Simulation summary

Formula  System  Method  Remark  Result
SiMe4 adsorbed on amorphous InGaZnO4 with 6.9 OH per nm²  associative (non-dissociative) adsorption at 0.86 nm⁻²  r²SCAN+rVV10  one small patch, and a learned potential made the glass; the surface is metastable, as it has a lower form  E<sub>def</sub>,surf 0.08 eV; energy cost of distorting the adsorbate from its free geometry to its adsorbed geometry 0.02 eV; adsorbate-surface interaction energy relative to the deformed fragments -0.70 eV; non-local van der Waals contribution to the adsorption energy -0.33 eV
NH adsorbed on the hydrogen-terminated Si<sub>0.5</sub>Ge<sub>0.5</sub>(100) surface with a (2×1) dimer reconstruction and a single H on each dimer atom  associative (non-dissociative) adsorption at 0.82 nm⁻²  r²SCAN+rVV10  one random arrangement of the alloy; at best metastable, as a reacted form is lower in r2SCAN+rVV10; a bond of the surface opens  E<sub>def</sub>,surf 2.10 eV; energy cost of distorting the adsorbate from its free geometry to its adsorbed geometry 0.01 eV; adsorbate-surface interaction energy relative to the deformed fragments -4.83 eV; non-local van der Waals contribution to the adsorption energy -0.08 eV; change in zero-point vibrational energy on adsorption 0.16 eV; largest harmonic wavenumber of the adsorbed species 3545 1/cm
Hf(NMe2)4 adsorbed on hydroxylated bixbyite In2O3(111), with 3.4 bridging OH per nm²  associative (non-dissociative) adsorption at 0.56 nm⁻²  r²SCAN+rVV10  at best metastable, as a reacted form is lower in r2SCAN+rVV10; a bond of the surface opens  E<sub>def</sub>,surf 1.85 eV; energy cost of distorting the adsorbate from its free geometry to its adsorbed geometry 2.47 eV; adsorbate-surface interaction energy relative to the deformed fragments -6.68 eV; non-local van der Waals contribution to the adsorption energy -1.10 eV
Ni(acac)2 precursor on bare Cu(111)  associative (non-dissociative) adsorption at 0.67 nm⁻²  r²SCAN+rVV10  -  E<sub>def</sub>,surf 0.03 eV; energy cost of distorting the adsorbate from its free geometry to its adsorbed geometry 0.15 eV; adsorbate-surface interaction energy relative to the deformed fragments -2.06 eV; non-local van der Waals contribution to the adsorption energy -1.10 eV
Si<sub>2</sub>Cl<sub>6</sub>/(2×2)-O/Ir(111) with a quarter monolayer of fcc-site O  associative (non-dissociative) adsorption at 0.98 nm⁻²  r²SCAN+rVV10  at best metastable, as a reacted form is lower in r2SCAN+rVV10  E<sub>def</sub>,surf 0.04 eV; energy cost of distorting the adsorbate from its free geometry to its adsorbed geometry 0.17 eV; adsorbate-surface interaction energy relative to the deformed fragments -1.19 eV; non-local van der Waals contribution to the adsorption energy -0.78 eV
SiMe3(NMe2) adsorbed on hydroxylated α-Al2O3(0001), with 15.3 bridging OH per nm²  associative (non-dissociative) adsorption at 0.73 nm⁻²  r²SCAN+rVV10  -  E<sub>def</sub>,surf 0.03 eV; energy cost of distorting the adsorbate from its free geometry to its adsorbed geometry 0.04 eV; adsorbate-surface interaction energy relative to the deformed fragments -0.89 eV; non-local van der Waals contribution to the adsorption energy -0.44 eV
GeH<sub>4</sub>/a-SiO<sub>2</sub> (dried surface, strained exposed Si, 1.4 free OH nm⁻²)  associative (non-dissociative) adsorption at 0.69 nm⁻²  r²SCAN+rVV10  one small patch, and a learned potential made the glass; the surface is metastable, as it has a lower form  E<sub>def</sub>,surf 0.00 eV; energy cost of distorting the adsorbate from its free geometry to its adsorbed geometry 0.01 eV; adsorbate-surface interaction energy relative to the deformed fragments -0.32 eV; non-local van der Waals contribution to the adsorption energy -0.20 eV; change in zero-point vibrational energy on adsorption 0.03 eV; largest harmonic wavenumber of the adsorbed species 2207 1/cm
SiCl<sub>4</sub> adsorbed on the clean W(110) surface  associative (non-dissociative) adsorption at 0.88 nm⁻²  r²SCAN+rVV10  at best metastable, as a reacted form is lower in r2SCAN+rVV10  E<sub>def</sub>,surf 0.07 eV; energy cost of distorting the adsorbate from its free geometry to its adsorbed geometry 0.02 eV; adsorbate-surface interaction energy relative to the deformed fragments -0.82 eV; non-local van der Waals contribution to the adsorption energy -0.56 eV; change in zero-point vibrational energy on adsorption 0.01 eV; largest harmonic wavenumber of the adsorbed species 601 1/cm
NH2 adsorbed on amorphous HfO2 with 6.7 F per nm²  coverage 0.84 per nm², intact  r²SCAN+rVV10  one small patch, and a learned potential made the glass; the surface is metastable, as it has a lower form; a bond of the surface opens  E<sub>def</sub>,surf 0.22 eV; energy cost of distorting the adsorbate from its free geometry to its adsorbed geometry 0.05 eV; adsorbate-surface interaction energy relative to the deformed fragments -1.63 eV; non-local van der Waals contribution to the adsorption energy -0.11 eV; change in zero-point vibrational energy on adsorption 0.12 eV; largest harmonic wavenumber of the adsorbed species 3543 1/cm
Mo(C<sub>6</sub>H<sub>6</sub>)<sub>2</sub> on 4H-SiC(0001) terminated by one OH group per surface Si atom  associative (non-dissociative) adsorption at 1.02 nm⁻²  r²SCAN+rVV10  the gap nearly closes, so it's sensitive to the cell and method; an idealized termination  E<sub>def</sub>,surf 0.02 eV; energy cost of distorting the adsorbate from its free geometry to its adsorbed geometry 0.00 eV; adsorbate-surface interaction energy relative to the deformed fragments -0.57 eV; non-local van der Waals contribution to the adsorption energy -0.43 eV
hexafluorobutadiene adsorbed on TiN(111), with a full layer of O in the places of the next N, and H on one O in three  associative (non-dissociative) adsorption at 1.08 nm⁻²  r²SCAN+rVV10  an idealized termination; at best metastable, as a reacted form is lower in r2SCAN+rVV10  E<sub>def</sub>,surf 0.01 eV; energy cost of distorting the adsorbate from its free geometry to its adsorbed geometry 0.07 eV; adsorbate-surface interaction energy relative to the deformed fragments -0.79 eV; non-local van der Waals contribution to the adsorption energy -0.44 eV
Ni(CO)4 adsorbed on bare NiAl(110)  coverage 1.08 per nm², intact  r²SCAN+rVV10  partly dissociated, with a bond stretched by over 18%; at best metastable, as a reacted form is lower in r2SCAN+rVV10  E<sub>def</sub>,surf 0.68 eV; energy cost of distorting the adsorbate from its free geometry to its adsorbed geometry 2.33 eV; adsorbate-surface interaction energy relative to the deformed fragments -5.06 eV; non-local van der Waals contribution to the adsorption energy -0.57 eV